Simulation summary

compound, space group, functional, result
i-MAX Zr2Cr4Al3C3, -, r2SCAN meta-GGA, shortest Cr–C distance 1.98 Å; shortest Zr–C distance 2.29 Å; nearest-neighbour Al–Al distance 2.62 Å
NaZnCo2F8, Cmmm, r2SCAN+U, shortest Co–F distance 1.92 Å; shortest Zn–F distance 2.01 Å; shortest Na–F distance 2.20 Å
C18H22MgO14, P-1, r2SCAN+rVV10, shortest H–O distance 0.97 Å; shortest H–C distance 1.08 Å; shortest C–O distance 1.24 Å; nearest-neighbour C–C distance 1.38 Å; shortest Mg–O distance 2.04 Å
RbNaVI6, P312, r2SCAN+U+rVV10, shortest V–I distance 2.74 Å; shortest Na–I distance 3.12 Å; shortest Rb–I distance 3.57 Å
Ba3PtAg2, P2/m, r2SCAN meta-GGA, nearest-neighbour Ag–Ag distance 2.88 Å; shortest Ba–Pt distance 2.96 Å
Ce8TaS17, C2/m, r2SCAN meta-GGA, shortest Ta–S distance 2.39 Å; shortest Ce–S distance 2.77 Å
Ti3Cu2Al4, C2/m, r2SCAN meta-GGA, shortest Cu–Al distance 2.39 Å; shortest Ti–Cu distance 2.74 Å; shortest Ti–Al distance 2.78 Å
NaLi2Co(CO3)(PO4), P21, r2SCAN+U, shortest C–O distance 1.28 Å; shortest P–O distance 1.53 Å; shortest Li–O distance 1.91 Å; shortest Co–O distance 2.03 Å; shortest Na–O distance 2.30 Å
CsScInTe3, P21/m, r2SCAN+rVV10, shortest In–Te distance 2.83 Å; shortest Sc–Te distance 2.90 Å; shortest Cs–Te distance 3.76 Å
InIr4Te8, F-43m, r2SCAN+rVV10, shortest Ir–Te distance 2.65 Å; shortest In–Te distance 2.80 Å
WRh5, Amm2, r2SCAN meta-GGA, nearest-neighbour Rh–Rh distance 2.67 Å; shortest W–Rh distance 2.67 Å
C16H28Mg3N2O24, P-1, r2SCAN+rVV10, shortest H–O distance 0.97 Å; shortest H–C distance 1.08 Å; shortest C–O distance 1.25 Å; shortest N–C distance 1.33 Å; nearest-neighbour C–C distance 1.39 Å; shortest Mg–O distance 2.03 Å
BiCuTeO6, P2/c, r2SCAN meta-GGA, shortest Cu–O distance 1.86 Å; shortest Te–O distance 1.89 Å; shortest Bi–O distance 2.06 Å
Lu3TaO7, Pnma, r2SCAN meta-GGA, shortest Ta–O distance 1.91 Å; shortest Lu–O distance 2.19 Å
Rb2Zr6O13, C2/m, r2SCAN meta-GGA, shortest Zr–O distance 1.93 Å; shortest Rb–O distance 2.88 Å
C10H6N4O4, P21/c, r2SCAN+rVV10, shortest C–H distance 1.08 Å; shortest O–N distance 1.22 Å; shortest C–N distance 1.33 Å
NbMnRuAl, F-43m, r2SCAN meta-GGA, shortest Mn–Al distance 2.68 Å; shortest Nb–Mn distance 2.68 Å; shortest Nb–Ru distance 2.68 Å
EuTc(PO4)2, C2/m, r2SCAN meta-GGA, shortest P–O distance 1.51 Å; shortest Tc–O distance 1.97 Å; shortest Eu–O distance 2.50 Å
CaAl2, Imma, r2SCAN meta-GGA, nearest-neighbour Al–Al distance 2.70 Å; shortest Ca–Al distance 3.16 Å
Ca2ZnMoO6, R3, r2SCAN meta-GGA, shortest Mo–O distance 1.87 Å; shortest Zn–O distance 2.01 Å; shortest Ca–O distance 2.30 Å
Sc2InB2, Cmmm, r2SCAN meta-GGA, nearest-neighbour B–B distance 1.77 Å; shortest Sc–B distance 2.47 Å; shortest In–B distance 2.77 Å
TlTi5Se8, C2/m, r2SCAN meta-GGA, shortest Ti–Se distance 2.49 Å; shortest Tl–Se distance 3.48 Å
CaTi2O2(PO4)2, Fdd2, r2SCAN meta-GGA, shortest P–O distance 1.53 Å; shortest Ti–O distance 1.70 Å; shortest Ca–O distance 2.38 Å
La4NiSb, P21/m, r2SCAN meta-GGA, shortest La–Ni distance 2.71 Å; shortest La–Sb distance 3.32 Å
C10H12CuN6S2, P21/c, r2SCAN+rVV10, shortest C–H distance 1.08 Å; shortest C–N distance 1.18 Å; shortest C–S distance 1.61 Å; shortest Cu–N distance 1.92 Å
Cu5Au2Ga, I4/mmm, r2SCAN meta-GGA, nearest-neighbour Cu–Cu distance 2.50 Å; shortest Cu–Ga distance 2.50 Å; shortest Cu–Au distance 2.66 Å
Y3Ru3Ga8, Immm, r2SCAN meta-GGA, shortest Ru–Ga distance 2.50 Å; shortest Y–Ru distance 2.95 Å; shortest Y–Ga distance 3.00 Å
BaPt2Si2, Fddd, r2SCAN meta-GGA, shortest Pt–Si distance 2.34 Å; shortest Ba–Si distance 3.39 Å
K2NiCl4, I4/mmm, r2SCAN+U+rVV10, shortest Ni–Cl distance 2.39 Å; shortest K–Cl distance 3.08 Å
Ca3DySb3, Cc, r2SCAN+rVV10, shortest Dy–Sb distance 3.07 Å; shortest Ca–Sb distance 3.12 Å
Fe5Rh6Ge, P2/m, r2SCAN meta-GGA, shortest Fe–Rh distance 2.53 Å; shortest Rh–Ge distance 2.53 Å
Cr3Ni2Rh6, P-1, r2SCAN meta-GGA, shortest Ni–Rh distance 2.56 Å; shortest Cr–Rh distance 2.57 Å; shortest Cr–Ni distance 2.62 Å; nearest-neighbour Rh–Rh distance 2.62 Å